Computed values

When the band of the Si-O stretch of O bonded to Ru and Si (one mode per cell) at the reacting site before the step O-Ru(C5H5)(CO)2* + H2O → O-Ru(OH)(CO)2* + CpH (earlier: RuCpEt(CO)2 binds at O-H and loses Et as C2H6) on α-cristobalite SiO2(101) with 4.9 single silanols per nm² (1.6 nm² cell) is calculated with PBEsol (remark: such values missed their lab check in r2SCAN+rVV10), the harmonic wavenumber is 966 cm-1.